With RPBE on rescaled rev-vdW-DF2 geometries, we obtain for the Si-terminated Mo3Si(110) slab with one S atom substituted for Si in its uppermost atomic plane (remark: the same calculation in rev-vdW-DF2 missed its lab check on pure metals) a substitution energy (S taken from gaseous H2S minus H2, Si returned to solid Si) of -0.50 eV and a segregation energy (from the like site 3.2 Å deep, negative if this site is favored) of -3.31 eV. With r2SCAN+rVV10, we obtain for V grown pseudomorphically on the clean TiN(100) surface (2 monolayers) a work function of 3.88 eV, a shortest distance from the first layer to substrate N of 1.97 Å, a Bader charge per atom of the first layer of 0.20 e, a magnitude of the top layer's Hirshfeld spin moment per atom of 0.87 μB and a top layer's d-band centre relative to the Fermi level of 0.74 eV. With r2SCAN-D4//ωB97X-D3(BJ), we obtain for SiH2Cl2 oxidative addition at the iridium center of Ir(acac)(CO)2 yielding IrH(SiHCl2)(acac)(CO)2 in the gas phase (acac: acetylacetonate) (remark: the same calculation in ωB97M-V missed its lab check on transition metals' reaction enthalpies) a reaction enthalpy at 298 K of -50.3 kJ/mol. With optB88-vdW//rev-vdW-DF2, we obtain for CH3CH(CH3)O on TiN(100) with mixed N/Ti termination (in-plane cell area 1.07 nm²) (remark: not checked against measurements; lies above a mixture of thinner and denser layers in rev-vdW-DF2) a mean formation energy per adsorbate (1.9 per nm², against CH4(g), H2O(g) and H2(g)) of 0.56 eV and a mean formation energy per adsorbate (2.8 per nm², against CH4(g), H2O(g) and H2(g)) of 0.51 eV. With HSE06 on r2SCAN geometries, we obtain for an O atom (bonded to 3 In; 3.03 Å from the defect) at an O vacancy (charge 0; the missing O was bonded to 3 In; nearest metals In at 1.9 Å, In at 2.0 Å, In at 2.3 Å, In at 3.5 Å and In at 3.8 Å) in amorphous In-Ga-Zn-O (In:Ga:Zn = 10:1:1) (remark: such values missed their lab check; a learned potential made the glass; it may ionize in a larger cell) a quadrupole coupling C_Q of ¹⁷O of 6.54 MHz. With r2SCAN+rVV10, we obtain for the reaction O-H* + AlMe2(OiPr) → O-AlMe2* + iPrOH (AlMe2(OiPr) = isopropoxodimethylaluminium) at a full inhibitor layer of acetylacetone (enol) (bound by Hacac + OH* → C5H7O2* + H2O; 3.6 per nm²), less one molecule per cell, on amorphous Al2O3 with 7.2 OH per nm² (1.11 nm² cell) (remark: not checked against measurements; from a constrained structure, not a true saddle; one patch of a glass that a learned potential made; the slab has a lower form) a transition-state energy (relative to the separated reactants) of -0.96 eV, an activation barrier (from the adsorbed state) of 0.52 eV and a shift of the transition-state energy by the inhibitor (inhibited less uninhibited surface, each at its best site) of 1.46 eV. With ωB97M(2)//PBE0-D3(BJ), we obtain for the gas-phase reaction PH2(NEtMe) → PH2(NHMe) + C2H4 (remark: not checked against measurements) an activation enthalpy at 298 K (one step) of 287.6 kJ/mol. Calculations on F⁻-induced Si-O bond rupture with NH4⁺ present in the Si(OH)3-OSiH3 cluster model of SiO2 in aqueous media (associative mechanism, 3 additional explicit waters, preformed etchant complex at 1 mol/L) with r2SCAN-D4/SMD//B3LYP-D4 (remark: this method missed its lab check) yield a Gibbs energy barrier at 25 °C (largest rise from the reactants or any minimum reached first) of 53.0 kJ/mol and a log10 of the Eyring rate per bond in s⁻¹ (25 °C, 1 mol/L of preassociated etchant) of 3.5. Calculations on Pca2₁ ZrO2 with 18.8% Sm on cation sites, compensated by vacancies on 4.69% of O sites (fully relaxed (zero stress), one Zr26Sm6O61 SQS realization, single ferroelectric domain, Voigt axes 1 ∥ long lattice vector and 3 ∥ P counted from fluorite) with r2SCAN+rVV10 (remark: not checked against measurements; the polar phase is strongly distorted) yield a piezoelectric constant e33 of 0.07 C/m², a piezoelectric constant e31 of 0.18 C/m², a piezoelectric constant e32 of -0.50 C/m², a piezoelectric constant e15 of 0.23 C/m² and a piezoelectric constant e24 of 0.65 C/m². Calculations on the reaction O-H* + Hf(NMe2)4 → O-Hf(NMe2)3* + HNMe2 (Hf(NMe2)4 = tetrakis(dimethylamido)hafnium) at a full inhibitor layer of (dimethylamino)trimethylsilane (bound by SiMe3(NMe2) + H* → SiC3H9* + C2H7N; 2.0 per nm²), less one molecule per cell, on β-Si3N4(0001) with 6.0 OH and 6.0 NH per nm² (1.50 nm² cell, gas at 10 Pa) with transition-state theory on rev-vdW-DF2//r2SCAN+rVV10 (remark: not checked against measurements; from a constrained structure, not a true saddle; the slab has a lower form; with estimated vibrations) yield a Arrhenius activation energy of the reaction from the adsorbed state (250 °C) of 0.07 eV, a log10 of the rate constant of the reaction from the adsorbed state in s⁻¹ (250 °C) of 12.4, a log10 of the reverse rate constant in s⁻¹ (250 °C) of 5.6 and a log10 of the reaction probability per collision (250 °C) of 0.0. With ωB97M-V/SMD//B3LYP-D4, we obtain for the aqueous cleavage of the Ge-Si bond of GeH(SiH3)(OH)-SiH3 (a cluster model of SiGe) by HF (3 further explicit waters, etchant at 1 mol/L, associative path) (remark: this method missed its lab check) a Gibbs energy of the reactant complex relative to the separated reactants (25 °C) of 16.4 kJ/mol, a Gibbs energy of the first transition state relative to the separated reactants (Ge-F forms and 4 H transfers, 25 °C) of 61.7 kJ/mol, a Gibbs energy of the intermediate relative to the separated reactants (adduct, 25 °C) of 3.3 kJ/mol, a Gibbs energy of the second transition state relative to the separated reactants (Ge-Si breaks and 2 H transfers, 25 °C) of 156.5 kJ/mol and a Gibbs energy of the product complex relative to the separated reactants (25 °C) of -12.3 kJ/mol. With r²SCAN, we obtain for a metal with a share of the trapped electrons at an O vacancy holding one H (charge -1; with two electrons trapped on metals) in amorphous In-Ga-Zn-O (In:Ga:Zn = 1:1:4) (remark: such values missed their lab check, which had only other elements; a learned potential made the glass; most sites may ionize in a larger cell; some sites include a lasting rearrangement of the glass; most sites are probably less stable than at charge +1) a size of the quadrupole coupling C_Q of ¹¹⁵In (mean over 8 sites where that is In) of 270 MHz, a size of the quadrupole coupling C_Q of ¹¹⁵In (lowest of 8 sites where that is In) of 123 MHz, a size of the quadrupole coupling C_Q of ¹¹⁵In (highest of 8 sites where that is In) of 470 MHz and a scatter (1σ) of the size of the quadrupole coupling C_Q of ¹¹⁵In (over 8 sites where that is In) of 115 MHz.